Relaxed structures from a DFT study of interstitial O near the interface of amorphous Al2O3 on amorphous InGaZnO4

They can include metastable forms and reference structures, such as a clean host or a free molecule. Learned potentials proposed many of the starting structures, and made any amorphous part.

A periodic cell (Al104Ga40In40O317Zn40, charge +1, net moment 1 μB), relaxed in HSE06:
541
Lattice="11 11 0 -11 11 0 0 0 25.6374" pbc="T T T"
O -3.416 9.471 0.216
O 7.577 9.468 0.235
O 0.273 9.907 0.213
O 0.252 20.914 0.247
Ga -2.718 3.748 0.332
Ga -2.698 14.752 0.296
In 2.582 3.955 0.508
In 2.588 14.949 0.482
O 5.669 7.183 0.587
Zn 6.884 11.226 0.64
O -5.292 7.198 0.653
Zn -4.074 11.235 0.658
Zn -7.444 11.548 0.686
Zn 3.567 11.535 0.674
In -1.586 9.073 1.044
Ga -5.312 5.311 1.07
O -2.017 5.317 1.089
In -7.419 7.518 1.058
In 3.569 7.521 1.074
O 1.389 7.709 1.109
Ga -5.312 16.312 1.069
O -2.017 16.327 1.052
In -0.038 17.126 1.147
O 1.392 18.71 1.112
In -1.596 20.077 1.085
In -0.048 6.134 1.155
O -5.135 14.237 1.171
O 5.874 14.215 1.173
O 3.836 5.4 1.303
O 3.838 16.397 1.273
O -1.939 2.669 1.629
Zn -0.03 2.891 1.643
O -7.655 9.811 1.588
O 3.34 9.781 1.56
O -7.929 13.215 1.642
O 3.075 13.209 1.621
O -1.91 13.683 1.601
Zn -0.002 13.873 1.599
O 0.407 11.947 1.708
O 0.38 0.963 1.753
Zn -9.532 9.637 1.827
Zn 1.465 9.647 1.815
O 0.914 4.476 2.193
O 5.725 11.288 2.242
O 0.93 15.456 2.165
O -5.18 11.297 2.319
O -1.318 7.531 2.512
O -2.182 10.57 2.466
O -1.342 18.513 2.526
O 8.821 10.531 2.562
Ga -5.179 13.117 2.564
Ga 5.81 13.082 2.561
O -4.617 5.555 2.854
Zn -2.549 5.789 2.946
O -4.607 16.592 2.851
Zn -2.558 16.786 2.906
O -6.703 7.696 3.061
O 4.337 7.712 3.079
Ga -0.616 11.29 3.073
Ga 10.391 11.283 3.132
In 4.315 9.89 3.427
Ga -8.14 13.021 3.44
Ga 2.87 13.01 3.419
Zn -2.16 2.813 3.546
O 0.425 9.726 3.484
In -6.722 9.871 3.469
Zn -2.134 13.862 3.511
O 0.424 20.701 3.492
O 1.104 6.724 3.715
O 1.085 17.691 3.673
O 7.153 12.979 3.824
O -3.824 13.06 3.81
Ga -0.224 7.975 3.941
O 4.621 13.65 3.885
O -6.386 13.678 3.874
Ga 1.374 15.852 3.945
Ga -0.237 18.942 3.949
Ga 1.361 4.876 3.974
Zn -5.99 15.698 3.977
Zn 5.017 15.654 3.984
In -3.614 10.912 4.112
O -8.081 11.347 4.135
O 2.928 11.332 4.096
O -1.709 15.562 4.245
O -1.7 4.513 4.264
Zn 2.929 7.119 4.287
In -4.977 7.32 4.258
In 6.054 7.362 4.319
In 7.475 10.898 4.263
O 1.664 13.988 4.348
Zn 2.891 18.104 4.255
O 1.651 3.003 4.362
O -4.955 9.377 4.386
O 6.067 9.425 4.397
O -0.899 1.429 4.539
O -0.87 12.458 4.469
O 3.22 5.176 4.571
O 3.23 16.169 4.553
O -3.089 6.891 4.96
Zn -9.379 10.161 5.023
Zn 1.643 10.172 5.02
O -8.009 8.817 5.118
O 3.008 8.835 5.141
O -3.091 17.939 5.079
O -2.24 10.075 5.472
Ga -5.288 13.41 5.493
Ga 5.731 13.378 5.517
O -4.827 15.215 5.524
O 6.194 15.183 5.521
Zn 0.119 2.914 5.653
O -0.365 8.117 5.734
O 8.798 10.082 5.664
Zn 0.149 13.94 5.66
O -0.327 19.081 5.736
O 0.848 4.898 5.886
In -2.755 5.008 5.943
O -4.43 11.874 5.918
O 0.869 15.884 5.856
O 6.665 11.91 6.042
In -2.747 16.019 5.951
O -5.911 6.823 6.106
O 5.053 6.845 6.121
In 2.801 15.021 6.349
In 2.785 4.025 6.367
In -2.351 8.232 6.523
In -1.215 11.531 6.469
O -6.856 13.314 6.576
O 4.149 13.313 6.572
Zn 0.286 6.544 6.706
O -10.121 10.722 6.736
O 0.838 10.734 6.711
In 9.819 11.509 6.699
Zn 0.307 17.505 6.71
In -2.268 19.221 6.681
In -7.106 8.271 6.919
In 3.902 8.318 6.95
O -1.247 13.586 7.031
O -1.255 2.59 7.085
Zn -8.25 11.918 7.088
Zn 2.759 11.925 7.112
O 1.497 2.522 7.173
O 1.511 13.525 7.176
O -1.617 6.325 7.342
O -6.828 10.372 7.286
O 4.193 10.403 7.328
Zn -5.363 5.385 7.377
Zn -5.365 16.386 7.363
O -1.567 17.243 7.371
O 1.738 7.696 7.612
In -4.631 10.816 7.646
O 1.796 18.639 7.582
O -3.563 4.446 7.78
O -3.943 8.812 7.763
O 7.058 8.817 7.849
In 6.434 10.835 7.771
O -3.566 15.414 7.778
Ga 0.831 9.311 7.909
Ga 0.853 20.241 7.864
O 3.989 4.484 8.001
O 3.986 15.497 7.992
O -2.558 11.411 8.123
O 8.477 11.426 8.374
In -2.906 13.541 8.492
In 8.078 13.579 8.52
Ga -6.576 13.701 8.535
Ga 4.393 13.723 8.541
O -0.847 19.894 8.468
O -4.912 12.87 8.646
O -0.849 9.075 8.66
O 6.069 12.918 8.659
In 0.254 3.039 8.789
In 0.252 14.011 8.791
Zn -2.463 5.566 8.984
O -6.788 8.309 9.019
Zn -2.427 16.476 9.006
O 4.208 8.332 9.056
O -7.654 12.146 9.097
O 3.325 12.184 9.114
Ga -7.107 10.197 9.175
Ga 3.896 10.231 9.211
O -5.076 6.103 9.28
O 5.905 6.104 9.255
O -9.025 9.734 9.322
O 1.985 9.774 9.345
O -0.027 1.09 9.479
O -1.539 3.866 9.616
Zn 2.254 7.603 9.574
In -4.701 8.144 9.6
O -0.038 12.101 9.562
O -1.554 14.765 9.631
Zn 2.242 18.572 9.563
In 6.307 8.122 9.659
O -5.291 10.361 9.781
O 5.673 10.432 9.871
O 1.667 3.893 10.019
In -1.629 10.906 9.954
O 1.659 14.903 10.004
Ga -1.031 18.913 10.042
Zn -9.329 11.499 10.071
Zn 1.665 11.515 10.135
O -2.684 7.107 10.204
Ga -1.001 7.919 10.153
O -2.675 18.032 10.201
Ga 4.686 5.282 10.324
O 0.486 6.921 10.398
In 9.383 11.191 10.38
O -6.483 14.422 10.355
O 4.507 14.433 10.374
Ga 4.686 16.296 10.359
O 0.464 17.933 10.39
Zn -4.853 12.22 10.548
Zn 6.045 12.371 10.572
O -2.906 12.474 10.578
O 7.991 12.724 10.659
O 3.197 6.404 10.765
O 3.204 17.425 10.761
Ga 2.879 2.999 11.163
Ga 2.846 14.029 11.187
O -1.277 20.35 11.245
O -1.252 9.38 11.315
In 1.239 5.332 11.597
In 1.167 16.325 11.59
In -1.858 3.107 11.668
O -8.828 12.395 11.675
O 2.18 12.414 11.716
In -1.788 13.816 11.707
O 3.396 9.354 11.845
Zn -3.53 6.4 11.947
O 5.896 8.461 11.937
O -7.622 9.363 11.85
Zn -3.459 17.222 11.935
O -5.59 5.935 12.025
O 5.429 5.914 11.999
Ga -6.789 7.518 11.98
Ga 4.219 7.51 11.967
O -5.108 8.47 11.981
O -5.755 12.215 12.23
O -0.044 3.698 12.273
Zn 5.032 10.335 12.334
O 5.248 12.237 12.29
O -0.036 14.654 12.252
O -2.916 4.684 12.43
Zn -6.007 10.325 12.404
O -2.884 15.475 12.382
O -0.883 1.024 12.503
O 2.837 4.192 12.532
O 2.822 15.266 12.515
O -0.873 12.089 12.813
Ga 0.922 1.254 12.983
Ga -1.21 19.822 13.021
Ga -1.205 8.961 13.112
Ga 0.95 12.271 13.062
O -2.712 7.791 13.248
O -2.722 18.699 13.177
Ga -8.732 9.104 13.322
Ga 2.305 9.125 13.33
Zn 4.362 4.88 13.394
O 0.556 8.289 13.401
Zn 4.336 15.903 13.435
O 0.539 19.238 13.402
O 3.276 7.358 13.515
O 3.255 18.367 13.521
O 0.56 16.591 13.635
O 0.701 5.602 13.653
Ga 6.68 8.41 13.741
Ga -5.077 13.029 13.694
Ga 5.952 13.077 13.72
O 7.823 13.279 13.713
Ga -4.336 8.447 13.796
O -3.236 13.162 13.792
O -9.53 10.742 13.889
O 1.54 10.748 13.921
Al 0.062 4.023 14.047
O -5.129 14.839 14.038
O 5.875 14.871 14.046
Al -3.23 15.027 14.049
Al 0.068 14.964 14.036
Al -3.258 4.144 14.074
O -4.782 10.192 14.09
O 6.254 10.162 14.05
O 0.818 2.428 14.368
O 1.036 13.523 14.356
O 9.482 9.9 14.461
In 9.282 12.006 14.525
Al 0.686 7 14.624
O -1.497 9.957 14.607
Al 0.625 17.952 14.645
O -1.552 4.029 14.803
In -1.702 12.083 14.803
O -1.543 14.762 14.834
O -3.509 16.552 15.02
O -3.578 5.606 15.108
O -7.959 9.231 15.116
O 3.103 9.221 15.131
O 5.741 7.586 15.212
O 4.129 5.683 15.341
Al -7.402 7.51 15.338
Al 3.66 7.502 15.324
O -5.278 7.614 15.255
O 4.09 16.702 15.345
O -5.707 12.442 15.377
O 5.354 12.459 15.404
O -0.777 7.262 15.55
Al -9.133 10.432 15.637
Al 6.209 10.918 15.642
O -0.839 18.241 15.567
Al 1.929 10.426 15.654
Al -4.83 10.93 15.689
O 3.075 3.395 15.809
O 1.984 6.774 15.757
Al -5.157 16.632 15.777
O 1.94 17.758 15.75
Al -5.227 5.708 15.86
O 3.086 14.383 15.895
Al -2.321 6.511 16.005
Al -1.16 8.979 16.044
Al -1.213 19.981 15.954
Al 1.466 2.55 16.055
O 0.66 4.217 16.086
Al 2.479 5.063 16.074
O 7.872 11.338 16.062
Al 1.422 13.51 16.108
O 0.676 15.254 16.119
Al 2.447 16.036 16.107
Al -2.388 17.49 16.074
O -3.189 11.312 16.228
O -8.841 11.987 16.314
O 2.24 11.969 16.344
O -0.878 1.813 16.378
O -2.798 8.239 16.375
O 8.168 8.269 16.36
O 0.469 9.653 16.405
Al -6.4 13.746 16.42
O 0.381 20.695 16.385
O -0.453 12.866 16.485
Al 4.609 13.742 16.473
Al -1.208 3.683 16.598
Al -1.147 14.576 16.659
O -5.485 9.747 16.809
O 5.537 9.754 16.796
O -5.253 15.075 16.777
O 5.679 15.133 16.84
Al -4.483 8.219 16.944
Al 6.488 8.178 16.928
O -2.931 3.033 17.038
O -2.023 5.269 17.235
O -2.909 13.801 17.233
O -2.046 16.133 17.185
O 3.978 7.647 17.3
O -7.083 7.668 17.289
Al 8.491 12.386 17.332
O -4.301 17.341 17.311
O -4.39 6.388 17.416
Al -3.747 4.461 17.603
Al -3.701 15.312 17.599
O -8.311 10.164 17.694
O 2.51 5.202 17.847
Al -6.844 9.311 17.839
O 2.737 10.14 17.764
Al -3.108 12.153 17.778
Al 4.202 9.29 17.86
O -6.75 12.923 17.925
O 2.513 16.218 17.873
O 1.489 2.574 18.041
O 4.294 12.843 17.978
Al 0.981 9.566 18.121
O 1.549 13.571 18.085
Al 0.931 20.599 18.102
Al -8.402 12.027 18.159
Al 2.594 12.008 18.173
Al 2.733 6.867 18.334
Al 2.698 17.885 18.341
O 6.786 12.149 18.433
O -0.702 3.513 18.469
O 6.924 10.857 18.461
O -0.671 14.521 18.501
Al 1.135 4.32 18.631
O 1.367 7.919 18.572
O -0.799 9.095 18.614
O -4.533 11.551 18.643
Al -0.123 12.794 18.632
Al 1.151 15.305 18.647
O 1.341 18.959 18.556
O -0.81 20.128 18.644
O 6.634 8.369 18.731
O -4.257 8.514 18.718
Al -0.073 1.843 18.811
O 0.863 11.213 18.833
O -1.683 11.812 18.754
O 9.38 11.885 18.784
O 0.11 5.743 18.93
O -10.118 11.233 18.874
O 0.128 16.755 18.939
Al -3.811 17.698 19.139
Al -1.566 5.061 19.223
Al -3.797 6.815 19.176
Al -1.531 16.047 19.209
O -3.535 4.751 19.341
Al -0.322 7.437 19.304
O -3.544 15.734 19.314
O -2.072 17.823 19.3
Al -0.327 18.455 19.297
O -2.068 6.847 19.396
Al -5.905 12.508 19.471
O -6.47 9.352 19.623
Al 4.955 12.631 19.608
O 4.523 9.307 19.668
Al -1.539 10.311 19.669
Al 9.454 10.347 19.676
Al -4.641 9.976 19.79
Al 6.356 9.758 19.919
O -7.678 11.888 19.895
O 3.441 17.755 19.946
O 3.46 6.711 19.951
O 3.282 11.858 19.979
O 1.878 4.226 20.335
O 1.897 15.237 20.344
O 5.942 6.343 20.369
O -5.063 6.413 20.359
O 0.433 12.931 20.45
O 0.468 1.932 20.527
O 8.002 10.032 20.529
O -3.031 10.186 20.506
O -5.024 13.792 20.453
O 5.898 13.872 20.505
Al -6.178 7.779 20.738
Al 0.938 11.219 20.721
O 5.723 11.397 20.675
Al 4.823 7.689 20.775
O 1.954 9.706 20.803
Al -10.029 11.193 20.767
Al -4.858 15.592 20.804
Al 6.133 15.671 20.81
O -1.229 4.681 20.949
O -8.951 9.755 20.867
Al 3.627 10.331 20.946
O -5.452 11.353 20.877
O -1.254 15.717 20.946
O 0.069 7.464 21.03
Al -7.255 10.47 20.955
O 0.072 18.497 21.025
Al 2.939 5.452 21.057
O -0.599 10.421 21.107
O 10.402 10.448 21.123
Al 2.932 16.494 21.062
O -4.82 8.796 21.45
Al 1.329 3.024 21.521
O 6.174 8.748 21.495
Al 1.298 14.009 21.473
O 4.357 4.546 21.641
O 4.359 15.622 21.669
Al 0.043 5.769 21.814
Al 1.605 8.154 21.777
Al -4.408 12.653 21.817
Al 6.616 12.673 21.796
Al 0.031 16.793 21.807
Al 1.639 19.174 21.788
O -7.398 8.248 22.01
O 3.584 8.318 21.985
O 1.824 6.287 22.136
Al -3.423 9.62 22.13
O 1.798 17.293 22.146
Al 7.599 9.585 22.178
O -2.746 13.343 22.245
O 8.26 13.356 22.247
O -3.826 4.875 22.314
O -3.823 15.843 22.307
Al -2.145 4.223 22.401
Al -2.137 15.194 22.395
O 1.028 11.453 22.522
O -8.308 13.449 22.537
O 2.695 13.475 22.502
O -9.992 11.455 22.569
O 0.43 14.987 22.623
O 0.467 4.012 22.658
O 3.893 10.951 22.671
O -7.139 10.934 22.765
Al -0.404 10.247 22.877
O 6.954 11.094 22.945
Al -6.855 14.36 22.934
Al 4.151 14.385 22.916
Al -0.404 21.254 22.901
O -1.955 9.078 22.983
O 9.06 9.08 23.034
O -4.018 11.109 22.997
O -1.235 5.936 23.081
O -5.394 13.389 23.128
O 5.603 13.384 23.108
O -1.227 16.939 23.096
O 0.746 8.854 23.272
Al -8.53 11.844 23.338
Al 2.493 11.866 23.283
O 0.748 19.859 23.287
O 5.033 6.489 23.478
O -5.968 6.472 23.628
Al -6.854 7.935 23.636
Al 4.138 7.942 23.616
Al -4.427 5.773 23.727
Al -5.65 10.848 23.734
Al 5.342 10.85 23.7
Al -4.436 16.774 23.694
Al -1.724 7.467 23.754
Al -1.717 18.457 23.785
Al -2.296 12.727 23.859
Al 8.724 12.763 23.873
O -1.686 3.554 24.199
O -3.417 7.171 24.193
O -5.633 9.144 24.247
O 5.361 9.149 24.23
O -0.999 11.535 24.163
O 9.987 11.546 24.191
O -1.684 14.537 24.192
O -3.431 18.179 24.175
Al 0.099 3.934 24.344
Al 0.103 14.925 24.317
O 2.826 8.042 24.748
O -6.931 14.491 24.694
O 4.077 14.484 24.679
O 2.828 19.071 24.763
O 2.171 11.523 24.938
Al 1.04 8.389 25.006
O -8.863 11.536 24.993
Al 5.719 13.646 25.012
Al -5.278 13.655 25.022
Al 1.036 19.401 25.019
O -4.306 4.616 25.104
O -4.321 15.627 25.085
O 1.005 5.131 25.23
O -0.734 7.658 25.217
Al -4.443 8.226 25.192
Al 6.554 8.235 25.184
O -5.804 11.823 25.222
O 5.184 11.819 25.178
O -3.493 12.963 25.169
O 7.502 12.955 25.16
O 1.003 16.122 25.211
O -0.737 18.662 25.246
O 0.588 13.557 25.31
O 0.557 2.57 25.352
Al 0.428 0.745 25.522
Al 0.459 11.734 25.476
